First-principles data

* HfVTe4 (space group P-3m1), 1/1 superlattice: rVV10 total magnetic moment per atom 0.21 Bohr magnetons per atom
* TaNbAl6 (space group P4/mmm), 1 + 1 superlattice: PET-OMAD-S (machine-learned potential) atomic volume 15.6 A^3/atom
* ZnCd5SeSTe4 (space group P3m1), 1/1 superlattice: SCAN+rVV10 calculated band gap Eg 0.54 eV
* CaPd2SnSi (space group I4mm): HISS (remark: doubtful: it relaxed to a cell whose proportions differ from the given one's by over 8%) atomic volume 20.0 A^3/atom
* Hf2Pd2Ni2ZnGa (space group P-4m2), 2/2 superlattice: HSE06 DOS within ~0.4 eV of EF 0.424 states/eV per atom
* 3R-copper(I) gallium oxide: r²SCAN (remark: doubtful) mh* (harmonic average over directions) 1.882 m0
* BaAg2Sb2 (space group I4/mmm): WC calculated band gap Eg 0.00 eV
* ordered Ba0.5Sr0.5NiS3 (space group P-6m2), 1/1 superlattice: PBEsol formation energy -0.96 eV per atom
* Hg4SrBi2 (space group R-3m): PET-OMAD-S (machine-learned potential) elastic constant C44 3.59 GPa, highest Gamma-point phonon wavenumber of the calculated cell 111.0 cm⁻¹, Hill-averaged Poisson ratio 0.438, polycrystalline P-wave velocity 2.034 km s⁻¹, transverse sound velocity vt of the polycrystalline aggregate 0.675 km s⁻¹, Debye temperature (elastic) 74.75 K
* Ag3Pt (space group Pm-3m): LDA (remark: doubtful) DOS within ~0.4 eV of EF 0.310 states/eV per atom
* SrPtSi2Ge (space group I4mm): PBEsol Debye temperature (elastic) 327.4 K
* ordered HfS0.5Se1.25Te0.25 (space group P3m1): MN12-SX DOS within ~0.4 eV of EF 0.120 states/eV per atom